Computed values

r²SCAN+rVV10 predicts that the reaction Si-H* + B(OEt)3 → Si-B(OEt)2* + EtOH (ligand exchange on a hydrogen-ended surface) on Si(100)-(2×1):H (one H per dimer atom) (1.18 nm² cell) (remark: its k-points omit Γ, so the gap may be too wide) has an ε_HOMO of the starting slab relative to the vacuum level of -5.25 eV, a vacuum-referenced LUMO level of the slab prior to the reaction of -3.56 eV and an E_HOMO − E_vac of the slab after the reaction step with any gaseous product removed of -4.72 eV.
r²SCAN+rVV10 predicts that the reaction N-SiH(NMe2)2* + N → N-SiH(NMe2)(NMeCH2)* + NH (hydrogen abstraction by a radical; following N-H* + SiH(NMe2)3 → N-SiH(NMe2)2* + HNMe2; the grafted Si is bonded to one NH of the surface) on β-Si3N4(0001) with 6.0 NH2 and 6.0 NH per nm² (1.50 nm² cell) has an ε_HOMO of the starting slab relative to the vacuum level of -4.39 eV, a vacuum-referenced LUMO level of the slab prior to the reaction of -0.66 eV and an outward dipole change Δμ per cell (TS − initial surface) of -0.04 e Å.
r²SCAN+rVV10 predicts that the reaction O-H* + Zr(OMe)4 → O-Zr(OMe)3* + MeOH (first ligand exchange) on hydroxylated α-Al2O3 (0001) with a bridging OH density of 15.3 nm⁻² (1.37 nm² cell) has an E_HOMO − E_vac of the slab after the reaction step with any gaseous product removed of -5.97 eV, an E_LUMO of the reacted slab vs. vacuum (any gas-phase product removed) of -0.89 eV and a change in outward dipole moment per cell from the pre-reaction to the post-reaction surface (any gaseous product removed) of -0.44 e Å.
r²SCAN+rVV10 predicts that the etch step *Sn + *OH + HBr(g) → *Sn-Br + H2O(g) (HBr turning OH into H2O; once the site has reacted with 1 HBr) on pristine rutile SnO2(110) (1.29 nm² cell) (remark: sensitive to the slab's thickness) has a position of the slab's highest filled level prior to reaction, with the vacuum level set to zero of -7.74 eV, an E_LUMO − E_vac of the slab before reaction of -6.35 eV, a vacuum-referenced energy of the slab's highest occupied state after reaction and desorption of any volatile product of -8.04 eV and an E_LUMO − E_vac of the slab (after the step, any gaseous product desorbed) of -6.72 eV.
r²SCAN+rVV10 gives the etch step (*Ge)2(*GeH)Ge(OH) + HF(g) → (*Ge)(*GeH)GeF(OH) + *GeH (HF breaking the Ge-Ge back bond) on Ge(100)-(2×1):H with one H per dimer atom (1.28 nm² cell) (remark: its k-points omit Γ, so the gap may be too wide) a position of the slab's highest filled level prior to reaction, with the vacuum level set to zero of -4.93 eV and an E_LUMO − E_vac of the slab before reaction of -3.55 eV.
r²SCAN+rVV10 gives the etch step (*N)(*O)2SiF + HF(g) → (*N)(*O)SiF2 + *OH (HF breaking the Si-O back bond) on amorphous Si2N2O surface bearing 1.7 NH2 groups, 3.4 OH groups and 3.4 NH groups per square nanometer (at the Si that starts bonded to F at 1.59, O at 1.62, O at 1.62 and N at 1.70 Å, whose 1.62 Å bond breaks, 1.18 nm² cell) (remark: one patch of a glass that a learned potential made; one site of one small amorphous model; the surface is metastable, as it has a lower form) a position of the slab's highest filled level prior to reaction, with the vacuum level set to zero of -6.01 eV, an E_LUMO − E_vac of the slab before reaction of -1.52 eV, a dipole change Δμ per cell along the outward surface normal (TS minus starting surface) of -0.22 e Å and a Hirshfeld charge on the reacting O atom at the transition state of -0.18 e.
r²SCAN+rVV10 predicts that the reaction La-O-H* + InMe3 → La-O-InMe2* + CH4 (next cycle's ligand exchange; following O-H* + LaCp3 → O-La(C5H5)2* + CpH and then O-La(C5H5)2* + H2O → O-La(C5H5)(OH)* + CpH and then O-La(C5H5)(OH)* + H2O → O-La(OH)2* + CpH; the grafted La is bonded to two O and two OH of the surface) on α-cristobalite SiO2(101) at a hydroxyl coverage of 4.9 nm⁻² (one OH per silanol Si) (1.63 nm² cell) (remark: the reference surface relaxed to a lower form; the starting fragment isn't quite the equation's) has an ε_HOMO of the starting slab relative to the vacuum level of -6.94 eV, a vacuum-referenced LUMO level of the slab prior to the reaction of -1.27 eV and an outward dipole change Δμ per cell (TS − initial surface) of -0.16 e Å.
r²SCAN+rVV10 gives the etch step (*Ge)(*GeBr)(*Si)SiBr → (*Ge)(*Si)SiBr2 + *Ge (Br moving from its neighbour; once the site has reacted with 1 Br2) on Si0.5Ge0.5(100) p(2×2), clean, with buckled (asymmetric) dimers (1.22 nm² cell) (remark: its k-points omit Γ, so the gap may be too wide; one random arrangement of the alloy) a position of the slab's highest filled level prior to reaction, with the vacuum level set to zero of -5.63 eV and an E_LUMO − E_vac of the slab before reaction of -4.96 eV.